{"compound": "Y2RuFe3", "space_group": "P63/mmc, hexagonal", "method": "PET-OMat-S (machine-learned potential)", "ΔE_f [eV/atom]": -0.1}